Computed values

KLuO2 in R-3m by HSE06, of the electrons alone, at long wavelengths => birefringence 0.121, refractive index 1.800
LiYMgWN4 in I-4, #82 by r2SCAN, of the electrons alone, at long wavelengths => birefringence 0.133, refractive index 2.457
Hg3AlSn2F9 in C2/m, #12 by B3LYP, of the electrons alone, at long wavelengths => birefringence 0.417, refractive index 1.709
Ge2O3 in R-3c, #167 by HSE06, of the electrons alone, at long wavelengths => birefringence 0.170, refractive index 1.767
BiTa7O19 in P-6c2 by r2SCANh, of the electrons alone, at long wavelengths => birefringence 0.053, refractive index 2.268
AgTaO3 in R-3c by r2SCANh, of the electrons alone, at long wavelengths => birefringence 0.006, refractive index 2.338
TiO2 in P-31m by HSE06, of the electrons alone, at long wavelengths => birefringence 0.118, refractive index 2.511; vs experiment: TiO2 (phase not stated): refractive index = 2.7 (at 632 nm, 298 K); TiO2 (rutile, P42/mnm): size of the birefringence = 0.287 (visible)
RaTiO3 in P4mm by r2SCAN, of the electrons alone, at long wavelengths => birefringence 0.211, refractive index 2.276
Hg3MoO4 in C2/c, #15 by r2SCAN, of the electrons alone, at long wavelengths => birefringence 1.370, refractive index 2.789
Ti2PoO6 in C2, #5 by HSE06, of the electrons alone, at long wavelengths => birefringence 0.059, refractive index 2.346
samarium orthotantalate in Cmc21, #36 by r2SCAN, of the electrons alone, at long wavelengths => birefringence 0.067, refractive index 2.142
keatite (silicon(IV) oxide) in P43212, #96 by r2SCAN, of the electrons alone, at long wavelengths => birefringence 0.010, refractive index 1.508; vs experiment: SiO2 (phase not stated): refractive index = 1.55 (average index); SiO2 (quartz, P3121): size of the birefringence = 0.009 (amethyst quartz)
ordered ScTa0.1Nb0.9O4 in P2, #3 by r2SCAN, of the electrons alone, at long wavelengths => birefringence 0.123, refractive index 2.224
Ba2Cd(BO3)2 in Ccce by r2SCAN0, of the electrons alone, at long wavelengths => birefringence 0.102, refractive index 1.657
ordered Hf0.5Ti0.5O2 in P21/c, #14 by r2SCAN, of the electrons alone, at long wavelengths => birefringence 0.139, refractive index 2.285; vs experiment: Hf0.5Ti0.5O2 (orthorhombic, Pbcn): refractive index = 2.2 (film, at 550 nm, annealed, XPS Hf:Ti 0.38:0.62)
ZnAl3GeN5 in P1 by r2SCAN, of the electrons alone, at long wavelengths => birefringence 0.033, refractive index 2.162
Sr2GaNbO6 in Fm-3m, #225 by PBE0, of the electrons alone, at long wavelengths => birefringence 0.000, refractive index 2.031
β-dialuminium titanium pentaoxide in Cmcm, #63 by r2SCAN, of the electrons alone, at long wavelengths => birefringence 0.099, refractive index 1.962; vs experiment: refractive index = 2.04 (orthorhombic, at 589 nm, greatest principal value)
calcium monoaluminate in R3, #146 by r2SCAN, of the electrons alone, at long wavelengths => birefringence 0.036, refractive index 1.466; vs experiment: CaAl2O4 (P21/c): size of the birefringence = 0.02 (single crystal, at 589 nm), refractive index = 1.643 (at 589 nm, single value)
ordered Sr2Ge0.5Si0.5B2O7 in P1, #1 by r2SCAN, of the electrons alone, at long wavelengths => birefringence 0.055, refractive index 1.709
zinc diarsenide in Pna21, #33 by r2SCANh, of the electrons alone, at long wavelengths => birefringence 0.148, refractive index 3.126
InWO4 in Cmmm, #65 by HSE06, on the structure from r2SCAN+U, of the electrons alone, at long wavelengths => birefringence 0.285, refractive index 2.184
MgNb2O4 in P63/mmc, #194 by r2SCAN, of the electrons alone, at long wavelengths => birefringence 1.308, refractive index 2.804
ordered ZnSn0.5Ge0.5N2 in I-4, #82 by r2SCANh, of the electrons alone, at long wavelengths => birefringence 0.018, refractive index 2.424